First-principles data

gallium phosphide GaP, point defect Si_P, charge 0, spin 1/2, about Cs symmetry, nucleus: P with 4 Ga at 2.36 to 2.37 Å, 3.88 Å from the atom with the most spin, mean of 2 alike; HSE06 (remark: probably depends on the cell's size; sensitive to the k-mesh; the isotropic part lacks core polarization); isotropic ³¹P hyperfine coupling a 17.5 MHz; axial ³¹P hyperfine coupling b (A∥ = a + 2b) 21.3 MHz
indium phosphide InP, nearest-neighbor Va_In–P_In pair, charge 0, spin 1/2, about Cs symmetry, nucleus: P with 4 P at 2.18 to 2.27 Å, part of the defect, 6.6 Å from the atom with the most spin; DD-PBE0 on HSE06 geometries (remark: a lower, rearranged state exists; the isotropic part lacks core polarization); isotropic ³¹P hyperfine coupling a -3.28 MHz; axial ³¹P hyperfine coupling b (A∥ = a + 2b) 0.32 MHz